DFT results

V₂MnSn₃Si₃ (C2, #5) was studied in PBEsol+DMFT, where its largest persistent d-electron local moment in the paramagnet equals 1.133 Bohr magnetons, its largest instantaneous d-shell magnetic moment equals 2.275 Bohr magnetons and its QP mass enhancement equals 1.807.

Sc₄FeGa₃ (P4/mmm, #123) was studied in PBEsol+DMFT, where its largest persistent d-electron local moment in the paramagnet equals 0.210 Bohr magnetons, its largest instantaneous d-shell magnetic moment equals 1.685 Bohr magnetons and its QP mass enhancement equals 1.065.

Within PBEsol+DMFT, the F_N defect in rock-salt manganese mononitride (Fm3̄m, #225) (sublattice concentration 1/16) (remark: not the ground state) is found to have a largest persistent d-electron local moment in the paramagnet of 3.992 Bohr magnetons and a largest instantaneous d-shell magnetic moment of 4.130 Bohr magnetons.

Within PBEsol+DMFT, a (101)-oriented surface of WFe₅Al₄ (P4/mmm, #123) (5.6 Å thick layer) is found to have a largest persistent d-electron local moment in the paramagnet of 2.432 Bohr magnetons and a largest instantaneous d-shell magnetic moment of 2.651 Bohr magnetons.

Within PBEsol+DMFT, Ni substituting for P in Zn2PN3 (Cmc21) (25% Ni) is found to have a largest persistent d-electron local moment in the paramagnet of 0.548 Bohr magnetons and a largest instantaneous d-shell magnetic moment of 1.282 Bohr magnetons.

The Li_Mg defect in MgPt₆Pd (Fm3̄m, #225) (sublattice concentration 1/4) was studied in PBEsol+DMFT, where its largest persistent d-electron local moment in the paramagnet equals 0.053 Bohr magnetons and its largest instantaneous d-shell magnetic moment equals 0.788 Bohr magnetons.

The V_O⁰ defect (site 3 of 3) in Ba₂LaTi₂O₇ (I4/mmm, #139) (24-atom supercell) was studied in PBEsol+DMFT, where its largest persistent d-electron local moment in the paramagnet equals 0.445 Bohr magnetons and its largest instantaneous d-shell magnetic moment equals 1.385 Bohr magnetons.

Within PBEsol+DMFT, a (110)-oriented surface of TaMnRuGa (F4̄3m, #216) (8.5 Å thick layer) is found to have a largest persistent d-electron local moment in the paramagnet of 3.131 Bohr magnetons and a largest instantaneous d-shell magnetic moment of 3.371 Bohr magnetons.

HfTaMn₂ (P4/mmm, #123) was studied in PBEsol+DMFT, where its largest persistent d-electron local moment in the paramagnet equals 0.273 Bohr magnetons, its largest instantaneous d-shell magnetic moment equals 1.830 Bohr magnetons and its QP mass enhancement equals 1.338.

V₂CoAl (I4/mmm, #139) was studied in PBEsol+DMFT, where its largest persistent d-electron local moment in the paramagnet equals 0.283 Bohr magnetons and its largest instantaneous d-shell magnetic moment equals 1.887 Bohr magnetons.

ZrMo₆P₄ (P6̄m2, #187) was studied in PBEsol+DMFT, where its largest persistent d-electron local moment in the paramagnet equals 0.129 Bohr magnetons, its largest instantaneous d-shell magnetic moment equals 1.757 Bohr magnetons and its QP mass enhancement equals 1.105.

The Se_S defect (site 4 of 4) in Zr₂TiVS₈ (P2/m, #10) (sublattice concentration 1/16) was studied in PBEsol+DMFT (remark: doubtful: differences from other cells or methods may come from unequal k-meshes, smearings or other settings), where its largest persistent d-electron local moment in the paramagnet equals 1.643 Bohr magnetons and its largest instantaneous d-shell magnetic moment equals 2.191 Bohr magnetons.

The Pd_Ni defect (next to 12 Ni) in CoNi₇ (Fm3̄m, #225) (sublattice concentration 1/28) was studied in PBEsol+DMFT, where its largest persistent d-electron local moment in the paramagnet equals 1.458 Bohr magnetons and its largest instantaneous d-shell magnetic moment equals 1.815 Bohr magnetons.

Within PBEsol+DMFT, a (100)-oriented surface of Ti₆Ni₂N (C2/m, #12) (5.0 Å thick layer) is found to have a largest persistent d-electron local moment in the paramagnet of 0.304 Bohr magnetons, a largest instantaneous d-shell magnetic moment of 1.699 Bohr magnetons and a QP mass enhancement of 1.378.

Within PBEsol+DMFT, MnHfF6 (R-3) is found to have a largest persistent d-electron local moment in the paramagnet of 4.915 Bohr magnetons and a largest instantaneous d-shell magnetic moment of 4.923 Bohr magnetons.

The Al_Co defect in Ir₃Co (P6̄m2, #187) (sublattice concentration 1/9) was studied in PBEsol+DMFT (remark: doubtful: differences from other cells or methods may come from unequal k-meshes, smearings or other settings), where its largest persistent d-electron local moment in the paramagnet equals 0.699 Bohr magnetons and its largest instantaneous d-shell magnetic moment equals 1.621 Bohr magnetons.

Within PBEsol+DMFT, a (100)-oriented surface of YNbAsO (P4/nmm, #129) (3.9 Å thick layer) is found to have a largest persistent d-electron local moment in the paramagnet of 0.155 Bohr magnetons, a largest instantaneous d-shell magnetic moment of 1.734 Bohr magnetons and a QP mass enhancement of 1.115.

A vanadium-on-Ga substitution in wurtzite gallium(III) phosphide (P6₃mc, #186) (sublattice concentration 1/18) was studied in PBEsol+DMFT, where its largest persistent d-electron local moment in the paramagnet equals 2.137 Bohr magnetons and its largest instantaneous d-shell magnetic moment equals 2.499 Bohr magnetons.

Cr₈B₃C (C2, #5) was studied in PBEsol+DMFT, where its largest persistent d-electron local moment in the paramagnet equals 0.204 Bohr magnetons, its largest instantaneous d-shell magnetic moment equals 1.912 Bohr magnetons and its QP mass enhancement equals 1.242.

BaSrCuO₃ (C2/c, #15) was studied in PBEsol+DMFT, where its largest persistent d-electron local moment in the paramagnet equals 0.112 Bohr magnetons, its largest instantaneous d-shell magnetic moment equals 0.718 Bohr magnetons and its QP mass enhancement equals 1.364.

Within PBEsol+DMFT, zircon-type lutetium orthovanadate (I4₁/amd, #141) is found to have a largest persistent d-electron local moment in the paramagnet of 0.052 Bohr magnetons and a largest instantaneous d-shell magnetic moment of 1.476 Bohr magnetons.

Within PBEsol+DMFT, VCrIrSi (F4̄3m, #216) is found to have a largest persistent d-electron local moment in the paramagnet of 0.169 Bohr magnetons and a largest instantaneous d-shell magnetic moment of 1.837 Bohr magnetons.

BaMoO3 (P63/mmc) was studied in PBEsol+DMFT, where its largest persistent d-electron local moment in the paramagnet equals 0.474 Bohr magnetons and its largest instantaneous d-shell magnetic moment equals 1.677 Bohr magnetons.

Within PBEsol+DMFT, the Ag_Fe defect in fcc iron (sublattice concentration 1/27) is found to have a largest persistent d-electron local moment in the paramagnet of 1.776 Bohr magnetons and a largest instantaneous d-shell magnetic moment of 2.402 Bohr magnetons.

Within PBEsol+DMFT, MnPd₃Pt₂ (C2, #5) (remark: not the ground state) is found to have a largest persistent d-electron local moment in the paramagnet of 4.118 Bohr magnetons and a largest instantaneous d-shell magnetic moment of 4.195 Bohr magnetons.

A (100)-oriented surface of SrFeB (P4/nmm, #129) (9.2 Å thick layer) was studied in PBEsol+DMFT, where its largest persistent d-electron local moment in the paramagnet equals 0.548 Bohr magnetons, its largest instantaneous d-shell magnetic moment equals 1.768 Bohr magnetons and its QP mass enhancement equals 1.471.

Within PBEsol+DMFT, the V_Mo⁰ defect in MoRu₄Al₃ (P4/mmm, #123) (32-atom supercell) is found to have a largest persistent d-electron local moment in the paramagnet of 0.127 Bohr magnetons and a largest instantaneous d-shell magnetic moment of 1.706 Bohr magnetons.

molybdenum monoarsenide (MoAs) (P6̄m2, #187) was studied in PBEsol+DMFT, where its largest persistent d-electron local moment in the paramagnet equals 0.064 Bohr magnetons, its largest instantaneous d-shell magnetic moment equals 1.747 Bohr magnetons and its QP mass enhancement equals 1.116.

A (101)-oriented surface of Co₂ZnAl₃ (P4/mmm, #123) (5.5 Å thick layer) was studied in PBEsol+DMFT, where its largest persistent d-electron local moment in the paramagnet equals 0.467 Bohr magnetons, its largest instantaneous d-shell magnetic moment equals 1.408 Bohr magnetons and its QP mass enhancement equals 1.601.

The Co_P⁰ defect (next to 2 Co, 4 Cr and 2 P) in CoCrP₂ (Pmc2₁, #26) (32-atom supercell) was studied in PBEsol+DMFT, where its largest persistent d-electron local moment in the paramagnet equals 0.773 Bohr magnetons and its largest instantaneous d-shell magnetic moment equals 2.056 Bohr magnetons.

Within PBEsol+DMFT, Co₆Pd₂Ni (C2/m, #12) is found to have a largest persistent d-electron local moment in the paramagnet of 1.114 Bohr magnetons, a largest instantaneous d-shell magnetic moment of 1.718 Bohr magnetons and a QP mass enhancement of 2.727.

Li₂MnI₅ (Cm, #8) was studied in PBEsol+DMFT, where its largest persistent d-electron local moment in the paramagnet equals 4.354 Bohr magnetons and its largest instantaneous d-shell magnetic moment equals 4.431 Bohr magnetons.